{"compound": "Mo(CH3NCH2)(N(CH3)2)3 adsorbed on Mo/N-terminated β-Mo2N(001)", "method": "rev-vdW-DF2", "net Bader charge on the adsorbate [e]": -0.83, "work function change on adsorption (one adsorbate per 1.62 nm²) [eV]": -0.70, "highest harmonic wavenumber of the adsorbate [cm-1]": 3112}
{"compound": "HCOOH on C-precovered Rh(111) (4.0 C/nm²)", "system": "in-plane cell area 1.01 nm²", "method": "rev-vdW-DF2", "net Bader charge on the adsorbate [e]": 0.02, "work function change on adsorption [eV]": -0.70, "highest harmonic wavenumber of the adsorbate [cm-1]": 3014}
{"compound": "B2 adsorbed on Al-terminated γ-TiAl(110)", "method": "rev-vdW-DF2", "net Bader charge on the adsorbate [e]": -3.16, "work function change on adsorption (one adsorbate per 1.37 nm²) [eV]": 0.07, "highest harmonic wavenumber of the adsorbate [cm-1]": 767}
{"compound": "SiH3(NEt2) adsorbed on bare Si(100), with buckled dimers (p(2×2))", "system": "intact molecule, surface coverage 0.85 nm^-2", "method": "r2SCAN+rVV10", "remark": "at best metastable, as a reacted form is lower in r2SCAN+rVV10", "net Bader charge on the adsorbate [e]": -0.16, "vacuum level shift on adsorption [eV]": -1.20}
{"compound": "cyclo-C(CHCH3)CHCHCHCHCH adsorbed on Ru(10-11)", "method": "rev-vdW-DF2", "net Bader charge on the adsorbate [e]": -0.56, "work function change on adsorption (one adsorbate per 0.93 nm²) [eV]": -1.12, "highest harmonic wavenumber of the adsorbate [cm-1]": 3087}
{"compound": "NH on Cu(111)", "method": "rev-vdW-DF2", "net Bader charge on the adsorbate [e]": -0.73, "work function change on adsorption (one adsorbate per 0.9 nm²) [eV]": -0.23, "highest harmonic wavenumber of the adsorbate [cm-1]": 3393}
{"compound": "TiHN adsorbed on the N/Ti termination of TiN(100)", "method": "rev-vdW-DF2", "net Bader charge on the adsorbate [e]": -0.33, "work function change on adsorption (one adsorbate per 1.07 nm²) [eV]": 0.23, "highest harmonic wavenumber of the adsorbate [cm-1]": 1347}
{"compound": "NH3 adsorbed on Pt(111), with a quarter layer of O in fcc hollows (2×2)", "system": "coverage 0.94 per nm², intact", "method": "r2SCAN+rVV10", "net Bader charge on the adsorbate [e]": 0.28, "work function change on adsorption [eV]": -0.98}
{"compound": "SiC on Mo(110)", "method": "rev-vdW-DF2", "net Bader charge on the adsorbate [e]": -1.10, "work function change on adsorption (one adsorbate per 1.12 nm²) [eV]": 0.08, "highest harmonic wavenumber of the adsorbate [cm-1]": 641}
{"compound": "SiH4 on SH/H-terminated Ge(100)-(2×1), one of each per dimer, with the SH groups all on one side of the dimer row", "system": "intact molecule, surface coverage 0.78 nm^-2", "method": "r2SCAN+rVV10", "net Bader charge on the adsorbate [e]": -0.01, "vacuum level shift on adsorption [eV]": -0.02}
{"compound": "RuCp2 adsorbed on fluorinated bixbyite In2O3(111), with 3.4 bridging F per nm²", "system": "intact molecule, surface coverage 0.56 nm^-2", "method": "r2SCAN+rVV10", "net Bader charge on the adsorbate [e]": 0.11, "vacuum level shift on adsorption [eV]": -0.71}
{"compound": "Ir(C2H4)F5 adsorbed on Al/Ir-terminated IrAl(110)", "method": "rev-vdW-DF2", "remark": "some starts fell apart, so it may be short-lived", "net Bader charge on the adsorbate [e]": -1.77, "work function change on adsorption (one adsorbate per 1.02 nm²) [eV]": 0.37, "highest harmonic wavenumber of the adsorbate [cm-1]": 3141}